{"compound": "bare TiN(100)", "system": "reaction [C4H9S]* + WF6 → F* + [C4H9S]WF5 at a full inhibitor layer of butanethiol (bound by BuSH → C4H9S* + ½ H2; 5.6 per nm²), 1.78 nm² cell, gas at 10 Pa", "method": "transition-state theory on r2SCAN+rVV10", "remark": "not checked against measurements; from a constrained structure, not a true saddle; in the adsorbed product the ligand only bridges to the surface; other bonds change too; the constraint may raise the top; the reference layer relaxed to a lower form; the top may be a constrained point on the way into the layer; with estimated vibrations", "log10 of the reverse rate constant in s⁻¹ (400 °C)": 8.6}